Calculated properties

## monoclinic Ti$_{2}$Ta$_{2}$S$_{6}$TeSe [Cm, monoclinic]
PET-OMAD-S (machine-learned potential) results
volume: 20.1 Å³ per atom

## trigonal Ga$_{3}$In$_{5}$Se$_{7}$S [P3m1, trigonal]
PBEsol+D3(BJ) results
calculated band gap: 0.53 eV

## monoclinic AuCuV$_{10}$ [C2/m, monoclinic], +4.5% shear strain between [010] and [100]
DFT-r2SCAN results
mean nearest-neighbor separation: 2.482 Å
min. Au–1NN distance: 2.597 Å
distance from Au to its farthest first-shell neighbor: 3.033 Å

## SnZr3Se6Te2 [P3m1], at 4.5 GPa
TASK results
calculated band gap: 0.00 eV

## Ta3Ti2W3 [Immm]
r2SCAN+SOC results
N(E) within ~0.2 eV of E$_{F}$: 0.985 states/eV per atom

## trigonal Au$_{7}$PtPd [P$\bar{3}$1m, trigonal]
EAM (force field) results
shear modulus (VRH average): 30.03 GPa
VRH Young's modulus: 85.11 GPa
C11: 224.2 GPa
C12: 152.6 GPa
C13: 140.9 GPa
C33: 226.7 GPa

## tetragonal Al$_{5}$NiMn$_{4}$ [P4/mmm, tetragonal], +2% biaxial strain in the (100) plane, other dimensions held
DFT-r2SCAN results
N(E) within ~0.2 eV of E$_{F}$: 0.527 states/eV per atom
spin polarization P close to the Fermi level: -19.43 %
highest spin magnetic moment among all atomic sites: 3.005 μB
strain-induced change in total energy: 9.011 meV/atom
avg. in-plane stress (+ = tension): 5.069 GPa

## monoclinic TaPd$_{3}$TeSe$_{7}$ [Pm, monoclinic], -1.2% uniaxial strain along [001]
r2SCAN+D3(BJ) results
unit-cell parameter a: 5.581 Å
unit-cell parameter b: 3.664 Å
c-axis lattice parameter: 12.73 Å
crystallographic density D$_{x}$: 7.538 g/cc
mean nearest-neighbor separation: 2.515 Å
min. Pd–1NN distance: 2.477 Å

## tetragonal RhPt$_{4}$CrP [P4/mmm, tetragonal]
PBEsol+SOC results
net spin moment: 0.36 μB/atom

## AgCuIn2Bi4 [P3m1]
PET-OMat-S (machine-learned potential) results
C44: 6.59 GPa
Hill-averaged Poisson ratio: 0.424
longitudinal sound speed in the polycrystalline material: 2.443 km s⁻¹
transverse sound velocity v$_{t}$ of the polycrystalline aggregate: 0.886 km s⁻¹
Debye temperature from elastic constants: 98.03 K

## tetragonal Ni$_{2}$MoMnTi$_{4}$ [P4/mmm, tetragonal]
PBEsol+DMFT results
largest local d moment surviving at long times in the paramagnet: 0.313 μB
instantaneous d-shell moment (maximum over sites): 1.935 μB
effective mass enhancement: 1.258

## ScRhIn5 [P4/mmm]
DFT-HSE06 results
remark: doubtful: it includes the strain energy of another functional's geometry
formation energy per atom: -0.48 eV/atom

## Cd4GeSiO8 [P2/m], +1.6% biaxial strain in the (010) plane
PET-MAD-S 1.6 (machine-learned potential) results
volume: 11.4 Å³ per atom

## cubic Li$_{7}$Rh [Fm$\bar{3}$m, cubic]
SCAN+rVV10 results
N(E) within ~0.2 eV of E$_{F}$: 0.378 states/eV per atom

## tetragonal Cu$_{3}$Pd$_{2}$Ni$_{2}$Co [P4mm, tetragonal]
DFT-PBEsol results
crystallographic density D$_{x}$: 10.13 g/cc
mean nearest-neighbor separation: 2.470 Å
unit-cell parameter a: 3.740 Å
c-axis lattice parameter: 6.799 Å
mean distance between the cobalt site and the 12 closest atoms: 2.556 Å

## trigonal Nb$_{10}$Si$_{7}$ [P$\bar{3}$1m, trigonal]
TM results
N(E) within ~0.4 eV of E$_{F}$: 0.479 states/eV per atom